fluorite-type MnF2
functional: r2SCAN+U
bulk modulus B: 116 GPa
lab value: MnF2 (rutile, P42/mnm): bulk modulus 89 GPa (ultrasonic)

MgScO4B [#26]
functional: r2SCAN
bulk modulus B: 148 GPa

Th4BS3 [#65]
functional: r2SCAN
bulk modulus B: 113 GPa

Mg3SbN [#221]
functional: r2SCAN
bulk modulus B: 86 GPa